{"compound": "ScMo2B2", "space_group": "P4/mbm", "method": "DFT (r2SCAN)", "unscreened intraband plasma energy [eV]": 4.05, "minimum principal-axis bare plasma energy ħω_p,min [eV]": 3.50, "lowest bulk plasmon energy [eV]": 22.00, "absorptance averaged over the solar spectrum in the opaque limit [%]": 45, "fraction of daylight transmitted by a 10-nm-thick film [%]": 17, "energy width ΔE of the hyperbolic window [eV]": 0.00}
{"compound": "ZnAs₂F₈", "space_group": "C2/c", "method": "r2SCAN+rVV10", "electron m* (∥ b) [m0]": 0.70, "electron m* at 8° relative to the c axis [m0]": 1.1, "electron effective mass at 8° from the normal to the bc plane [m0]": 9.4}
{"compound": "Rb₄CaF₆", "space_group": "R3̄c", "method": "r2SCAN + spin-orbit coupling", "valence-band spin splitting [meV]": 0.00, "VB spin-splitting coefficient α [eV Å]": 0.00, "spin splitting of the conduction band [meV]": 0.00, "k-linear conduction-band spin-splitting coefficient [eV Å]": 0.00}
{"compound": "Mg₂VO₃", "space_group": "P3̄m1", "method": "r2SCAN+U shifted to the HSE06 gap", "direct absorption edge (α = 1 μm⁻¹) [eV]": 4.06, "computed energy difference ΔE (absorption onset minus band gap) [eV]": 0.91, "direct absorption edge (α = 10 μm⁻¹) [eV]": 4.26, "absorption coefficient at 589 nm from direct transitions [per μm]": 0.00, "ideal solar conversion efficiency of a 0.5 micron thick PV cell without phonon-assisted absorption [%]": 0.1}
{"compound": "BiFe(SeO₃)₃", "space_group": "P2₁2₁2₁", "method": "r2SCAN+U", "E_form [eV atom⁻¹]": -1.17}
{"compound": "RbAuO", "space_group": "I4/mmm", "method": "DFT (r2SCAN)", "average net Bader charge per Rb atom [e]": 0.83, "average net Bader charge per Au atom [e]": 0.22, "average net Bader charge per O atom [e]": -1.05}
{"compound": "Cr₂VMoO₆", "space_group": "R3", "method": "r2SCAN+U", "average volume per atom [Å^3/atom]": 10.4}
{"compound": "GdYO2(OH)2", "space_group": "Pm", "method": "hybrid DFT (HSE06)", "computed band gap [eV]": 5.63}